First-principles data

Formula & Space group & Theory & Shortest Ba–Zn bond length [Å] & Shortest Sr–Sr distance [Å] \\
\hline
ordered Ba₂.₅Sr₀.₅Zn₂ & P4/mmm & DFT-r2SCAN & 3.47 & 4.11 \\